Within r2SCAN+rVV10, a neutral C vacancy (site 2 of 3) in NbSi4C5 (I-4m2) (50-atom cell, from the pure elements) (remark: doubtful: the cells may differ in a second way, such as a distortion that only some of them made, so their differences needn't come from the stated change) is found to have a formation energy E_f of 4.41 eV.
A neutral La vacancy (site 2 of 2) in CaLa3Te4 (P63/mmc) (64-atom cell, from the pure elements) was studied in MACE-MPA-0 (machine-learned potential), where its formation energy E_f equals 1.46 eV.
Within PET-OMat-S (machine-learned potential), the point defect Nb_Mo^{×} in ordered Ta0.5Nb0.5W0.5Mo0.5 (Cmm2) (36-atom cell, μ_i = μ_i(pure element)) is found to have a formation energy E_f of 0.15 eV.
Within SevenNet-0 (machine-learned potential), a neutral Au vacancy in CaAuBi2 (P4/nmm) (32-atom cell, from the pure elements) is found to have a formation energy E_f of 0.40 eV.